- YAgTe$_2$ (space group P3m1, trigonal): DFT-LDA calculated electronic band gap 0.84 eV
- monoclinic Ba$_2$BiTaO$_6$: DFT (PBEsol) average volume per atom 15.5 A^3/atom
- Ni$_3$Cu$_2$ (space group R$\bar{3}$m, rhombohedral), at 8 GPa: PBEsol+SOC density of states within about 0.2 eV of the Fermi energy 1.141 states/eV per atom, maximum local spin moment 0.472 μ_B, magnitude of the largest atomic orbital magnetic moment 0.036 μ_B
- CuAlSTe (space group I2$_1$2$_1$2$_1$, orthorhombic): HSE06 hybrid DFT calculated electronic band gap 1.79 eV
- ZrPd$_2$Zn$_3$ (space group P4mm, tetragonal): MACE-MPA-0 (machine-learned potential) elastic constant C$_{44}$ 55.72 GPa, Poisson's ratio (Hill) 0.375
- NbVCu$_8$ (space group Cmmm, orthorhombic): PBEsol+DMFT calculated electronic band gap 0.00 eV
- TaAs2 (space group P6222): OFR2 E$_{form}$ -0.10 eV atom⁻¹
- Li$_2$HfZn$_2$In (space group I4/mmm, tetragonal): HISS (remark: doubtful) E$_{mix}$ (ref. Li$_2$HfZn$_3$ and Li$_2$HfIn$_3$, both P4/mmm) -3.811 meV per atom
- Ti$_2$CuSn (space group P4/mmm, tetragonal): PET-OMat-S (machine-learned potential) elastic constant C$_{44}$ 87.90 GPa, Poisson's ratio (Hill) 0.306, longitudinal wave speed c$_L$ in a polycrystal 5.049 km/s, isotropic aggregate V$_S$ 2.670 km/s, Θ$_D$ (elastic) 347.7 K
- MoRh$_2$Al (space group I4/mmm, tetragonal): MACE-MPA-0 (machine-learned potential) bulk modulus 213 GPa
- Pb$_2$Si (space group I$\bar{4}$m2, tetragonal): HSE06 hybrid DFT density of states within about 0.2 eV of the Fermi energy 0.182 states/eV per atom
- VGe$_2$ (space group I4/mmm, tetragonal), +3.6% shear strain between [001] and [110]: r2SCAN+D3(BJ)-ATM density of states within about 0.2 eV of the Fermi energy 0.404 states/eV per atom, mean carrier speed at the Fermi energy 5.167 10⁵ m/s, strain energy per atom 9.239 meV per atom, shear stress 5.717 GPa